When PdCo [Cmcm] is calculated with DFT-r2SCAN, the V/N is 13.1 Å³/atom.